Calculations on tetragonal KCdAs (space group P4/nmm, #129) with r²SCAN+rVV10 yield a density of 4.65 g/cm³, an energy above competing phases of -116 meV/atom and a cohesive energy of 2.33 eV/atom.

Calculations on Ca3MgIn2 (space group Cmmm) with r²SCAN yield a magnetic moment of 0.00 μB/atom.

With r²SCAN, we obtain for tetragonal trimanganese silicide (space group I4/mmm, #139) a shear modulus of 101 GPa and a Young's modulus of 247 GPa.

With r²SCAN, we obtain for the (013) surface of Ca3Cd3Ga8 (space group Immm) a surface energy of 0.76 J/m2.

With r²SCAN+U, we obtain for quadruple perovskite LaCu3Cr4O12 a density of 6.18 g/cm³ and an energy above competing phases of 19 meV/atom.

With r²SCAN, we obtain for Hf3Ti2Sb3 (space group P63/mcm) a magnetic moment of 0.00 μB/atom.

With r²SCAN+U, we obtain for rhombohedral Ni8InSn8O3(BO3)15 (space group R3, #146) (remark: the magnetic order is undecided) a largest atomic moment of 1.74 μB, a magnetisation of 0.00 T and a lead of parallel spins over the best other order of 0.0 meV per magnetic atom.

With HSEsol, we obtain for cubic boron monoarsenide (space group F-43m, #216) (ISPIN = 1) a formation energy of -0.13 eV/atom.